DFT results

Crystal	System	Method	Remark	Distance between Cd and its 3 nearest N neighbours [Å]	Stretching force constant between cadmium and each of its 3 nearest nitrogen atoms [eV/Å²]	Cd–N distance (4th nearest N atom) [Å]	Bond-stretching force constant k between Cd and its 4th closest N atom [eV/Å²]
wurtzite AlN	point defect Cd_{Al}, q = -1	HSE06	from a small supercell, whose images affect the defect strongly	2.15	8.6	2.18	7.0